Compound  Space group  System  Method  Result
Ag2Y2TeS3  Cm, no. 8  -  rSCAN  ΔH_mix relative to YAgS2 (P-421m) and YAgTe2 (P-421m) 26.24 meV atom⁻¹
MoNb7 (100) surface  I4/mmm, no. 139  thickness t = 9.2 Å  DFT-HSE06  computed Eg 0.00 eV